formula	space group	system	method	result
ThOPo	P4/nmm, #129	sheet, 1 monolayer	HISS	calculated minimum direct band gap 1.726 eV; hole eff. mass (directional harmonic avg.) 0.252 m_e
Ba2CuPoO6	Fm-3m	P substituting for Po, 1 in 4	r²SCAN	a-axis lattice constant 8.192 Å; mean dopant–neighbour distance over the 6 closest atoms 1.709 Å; relative change in volume per atom -2.461 %